Calculated properties

a-In-Zn-O (cation ratio In:Zn = 1:1), In atom (bonded to 5 O; 3.19 Å from the defect) at an O vacancy (charge 0; the missing O was bonded to 2 In and 1 Zn; nearest metals Zn at 1.7 Å, In at 1.7 Å, In at 2.1 Å, In at 3.2 Å and In at 3.4 Å) by r2SCAN meta-GGA (remark: not checked against measurements; a learned potential made the glass; with the core hole its sign may differ) -> initial-state indium 1s core-electron binding energy minus its mean value in the film without defects 0.21 eV, defect-induced initial-state shift in the In 1s binding energy of the same atom -0.08 eV
polar orthorhombic (Pca21) HfO₂ with Al on 6.25% of the cation sites and compensating vacancies on 1.56% of the O sites, fully relaxed, one Hf₃₀Al₂O₆₃ special quasirandom structure (SQS), single-domain, x_1 along the long axis and x_3 along P, with P referenced to fluorite by r2SCAN meta-GGA (remark: not checked against measurements) -> elastic stiffness constant C11 320 GPa, elastic stiffness constant C22 397 GPa, elastic stiffness constant C33 407 GPa, elastic stiffness constant C23 133 GPa, elastic stiffness constant C13 93 GPa, elastic stiffness constant C12 123 GPa